First-principles data

- Fe2TeSO8F2 in C2, neutral O interstitial, 28-atom cell, from the pure elements: DFT (PBE) (remark: doubtful: it includes the strain energy of another functional's geometry) formation energy E_f 2.1 eV
- ordered Hf0.5Zr0.5N(110) surface in #123, 9.1 Å film: DFT (PBE) electronic DOS in a window of about ±0.2 eV centered on the Fermi energy 0.433 states/eV per atom
- L12 TaCo3 in Pm-3m, (111) surface, 10.4 Å film: r2SCAN meta-GGA electronic DOS in a window of about ±0.2 eV centered on the Fermi energy 1.097 states/eV per atom
- beta-PtI2 in P21/c: DFT (PBEsol) a-axis lattice constant 6.743 Å, b 8.509 Å, lattice parameter c 6.865 Å, density ρ 7.836 g/cc, mean nearest-neighbour (NN) spacing 2.595 Å, lattice parameter β (conventional cell) 105.0 degrees [experiment: density 7.65 g/cm³]
- tetratantalum hafnium pentacarbide (HfTa4C5) in #12, Hf_Ta^× defect (site 1 of 2), 30-atom cell, from the pure elements: r²SCAN+D3(BJ) (remark: doubtful: it includes the strain energy of another functional's geometry) formation energy E_f -0.9 eV
- Zn4TeSeO2 in #111: MACE-MPA-0 (machine-learned potential) (remark: doubtful: the cell and its end members may not have kept one structure) excess enthalpy over a mechanical mixture of P-43m Zn4TeSe3 and P-43m Zn4TeO3 71.64 meV/atom
- TaSiC2 in #156: vdW-DF-cx electronic DOS in a window of about ±0.4 eV centered on the Fermi energy 0.255 states/eV per atom
- L12 Zn3Mn in #221: DFT (PBE) (remark: not the ground state) total magnetic moment per atom 0.7 μB/atom
- diiron trioxide (Fe2O3) in #167, Li_i^× defect, 40-atom cell: HSEsol total magnetic moment per cell 15 μB, largest local spin magnetic moment μ_spin 0.863 μB
- MoWSe2Te2 in #187, Vac_W^× defect, 24-atom cell, from the pure elements: DFT-LDA (remark: doubtful: it includes the strain energy of another functional's geometry) formation energy E_f 2.6 eV
- NbTaLi2O6 in #146, Li_i^× defect, 40-atom cell: SCAN calculated widest band gap in the vicinity of the Fermi level 3.623 eV, calculated occupied-unoccupied gap 0.000 eV
- PbSiC2(11-20) surface in #160, 10.2 Å film: PBE+D3 (remark: doubtful: it includes the strain energy of another functional's geometry) surface energy 1.3 J m⁻²
- Zn2HgMgS4 in #156, Sb_S defect (next to 3 Hg and 1 Zn), 1 in 16: HSE06 hybrid DFT calculated occupied-unoccupied gap 0.000 eV
- ordered Zr0.25Ti0.75Si2 in #21, Vac_Ti^× defect (site 1 of 2), 24-atom cell, from the pure elements: PET-OMat-S (machine-learned potential) formation energy E_f 3.9 eV
- SnAgAu2(001) surface in #63, 9.9 Å film: DFT (PBEsol) surface energy 0.7 J m⁻²
- Si2GeC in #115: revTPSS electronic DOS in a window of about ±0.4 eV centered on the Fermi energy 0.201 states/eV per atom
- ferroelectric orthorhombic zirconium(IV) oxide(100) surface, 10.6 Å film: DFT (PBE) EA 3.3 eV [experiment: ZrO2 (phase not stated): electron affinity 2.07 eV]
- Fe3GaN in Pm-3m: DFT (PBE) (remark: doubtful) electronic DOS in a window of about ±0.4 eV centered on the Fermi energy 1.174 states/eV per atom
- CuGaBr4 in C2/m: PBE+D3(BJ) Br–neighbour distance averaged over the 3 closest atoms 2.614 Å
- ordered Ge0.25Si0.75(11-20) surface in #160, 5.8 Å film, hydrogen-capped: SevenNet-l3i5 (machine-learned potential) γ (relative to bulk and molecular H2) 0.211 J m⁻²
- CoNi3Si8 in P4/mmm, neutral Ni vacancy (site 1 of 2), 48-atom cell, from the pure elements: PET-OMat-S (machine-learned potential) formation energy E_f 2.5 eV
- ordered Ga0.5Al0.5P in #156, N_P defect (site 4 of 6), 1 in 18: DFT-LDA a-axis lattice constant 3.782 Å, lattice parameter c 18.72 Å, mean distance between the dopant and its 4 nearest neighbours 2.020 Å, relative change in mean atomic volume -2.899 %
- Ga3AlIn4Se4Te4, 2D sheet: WC (remark: doubtful: it includes the strain energy of another functional's geometry) E_mix (reference: InGaSeTe and InAlSeTe sheets of the same type) -1.750 meV/atom
- B2 CaCd in Pm-3m, (110) surface, 10.7 Å film: RPBE (remark: doubtful: it includes the strain energy of another functional's geometry) surface energy 0.7 J m⁻²
- InGaAl4N6 in Cm: DFT (PBEsol) calculated E_gap 2.1 eV
- MnFeCo in Fmm2, (100) surface, 6.8 Å film: DFT (PBEsol) (remark: doubtful) surface energy 2.8 J m⁻²
- PtSeTe in P-3m1: DFT (PBE) V/N 23 A^3/atom
- Al2Ga2GeO8(001) surface in #12, 15.2 Å film: r²SCAN+D3(BJ) (remark: doubtful: it includes the strain energy of another functional's geometry) surface energy 1.8 J m⁻²
- Ge7Si5 in #1, Bi_Ge defect (next to 3 Ge and 1 Si), 1 in 21: PET-OMAD-S (machine-learned potential) substitutional energy 1.2 eV
- KNO3 in R3m: r2SCAN meta-GGA calculated smallest valence-to-conduction band gap at the same k-point 3.524 eV
- tetragonal Ni2BaAs2(100) surface, 8.2 Å film: WC (remark: doubtful: it includes the strain energy of another functional's geometry) surface energy 0.8 J m⁻²
- Al3Cu2 in #139, Cd_Al defect (next to 8 Al and 4 Cu), 1 in 15: DFT (PBEsol) substitutional energy 0.6 eV